DFT results

C14H18Cl2N2PdS2 (P21/c) by r2SCAN+rVV10 shifted to the HSE06 gap → refractive index at long wavelengths 1.92, electronic permittivity 3.70, refractive index at 589 nm 2.08, birefringence at long wavelengths 0.391, birefringence at 589 nm 0.596, onset of direct absorption at 1 per μm 2.70 eV